Computed values

crystal	space group	method	volume [Å³/atom]
AgBiI$_4$ (silver tetraiodobismuthate)	P2/m, no. 10	r2SCAN+rVV10	37